DFT results

Q: What does r²SCAN give for S-for-Si substitution at the (101) twin interface in MnP-type NiSi (area per solute atom of 1.01 nm²) (remark: not checked against measurements)?
A: The segregation energy at the most stable site, relative to a substitutional site in bulk NiSi (negative = favorable segregation) is -0.32 eV.